formula & symmetry & theory & spectral position of the reflectivity minimum [nm] & reflectance at the dip minimum [%] \\
\hline
Ca7In3N2 & Cmmm & r2SCAN & 650 & 33 \\
CaPtIn3 & I4mm & r2SCAN & 440 & 50 \\